Computed values

formula & space group & theory & span between the two doping limits [eV] \\
\hline
Sn$_{2}$BaP$_{2}$ & R-3m, rhombohedral & derived from HSE06, and from the study of doping limits (r²SCAN+rVV10, against HSE06's band edges) & 1.56 \\
Ag2ZnGeTe4 & I-4 & derived from HSE06, and from the study of doping limits (r²SCAN, against HSE06's band edges) & 0.84 \\